First-principles data

AlBO3(10-12) surface in P6_322, hexagonal | DFT-r2SCAN | surface energy per unit area: 0.9 J/m^2
CaIn5Pb2 in P4/mmm, (112) surface | DFT-PBEsol | surface energy per unit area: 0.5 J/m^2
NbH(0001) surface in R-3m, rhombohedral | r2SCAN+D4 | surface energy per unit area: 1.8 J/m^2
Zn2Ge5N8(102) surface in P-42m, tetragonal | DFT-r2SCAN | surface energy per unit area: 1.9 J/m^2
CdZn3Se4(120) surface in Pmn2_1, orthorhombic | r2SCAN+rVV10 | surface energy per unit area: 0.5 J/m^2
RhInP in F-43m, (331) surface | DFT-r2SCAN (remark: perhaps lowered by a distortion) | surface energy per unit area: 0.2 J/m^2
LiCaO(110) surface in P4/nmm, tetragonal | DFT-r2SCAN | surface energy per unit area: 0.6 J/m^2
Ag2CdSiO4(301) surface in I-4, tetragonal | DFT-r2SCAN | surface energy per unit area: 0.7 J/m^2
Ta3Ge(110) surface in Pnma, orthorhombic | DFT-r2SCAN | surface energy per unit area: 2.2 J/m^2
Mn4AlSi3 in R3, (02-21) surface | DFT-r2SCAN | surface energy per unit area: 1.9 J/m^2
YMg5Al9C10(15-2) surface in Cm, monoclinic | DFT-r2SCAN (remark: may be polar) | surface energy per unit area: 1.9 J/m^2
LiSrB2(001) surface in I4/mmm, tetragonal | r2SCAN+rVV10 | surface energy per unit area: 0.5 J/m^2
Zr3NbN4 in Pm-3m, (310) surface | DFT-r2SCAN | surface energy per unit area: 1.9 J/m^2
Ga3AsS3 in R3m, (11-20) surface | DFT-r2SCAN (remark: may be polar) | surface energy per unit area: 0.8 J/m^2
Zr3S2(10-11) surface in P6_3/mmc, hexagonal | DFT-r2SCAN | surface energy per unit area: 1.7 J/m^2
TiV2B4(121) surface in Immm, orthorhombic | DFT-r2SCAN | surface energy per unit area: 3.3 J/m^2